trigonal LiPbGaF6 in P312 by r²SCAN => conduction-band effective mass 0.80 m_0